formula; system; method; remark; lowest-formation-energy charge state across the whole amorphous Si3N4 band gap [e]
Si dangling bond (backed by three N) with added H near the interface of SiO2 on Si3N4; a-Si3N4 side of interface 1, d = 2.0 Å; HISS; "one site in one model; shallow levels aren't counted; a lower structure may be missing"; 0.00